DFT results

We ran r2SCAN shifted to the HSE06 gap on RbAmW$_{2}$O$_{8}$ in C2/c, No. 15 and found that its refractive index approximately perpendicular to (001) at a wavelength of 589 nm is 2.00, its refractive index at 589 nm in a direction 6° from the a axis is 2.04 and its n$_{b}$(589 nm) is 2.07.
When KNaAmF$_{6}$ in P-1, No. 2 is calculated with r2SCAN shifted to the HSE06 gap, the refractive index n at 5° from [010] (λ = 589 nm) is 1.56, the refractive index n for 589 nm light polarised at 48° to the c axis is 1.59 and the refractive index n for 589 nm light polarised at 42° to the c axis is 1.61.